Calculated properties

With MS0, we obtain for a (11-20)-oriented In3Ga2As4Sb surface (#160) (6.4 Å film) a calculated smallest valence-to-conduction band gap at the same k-point of 0.700 eV.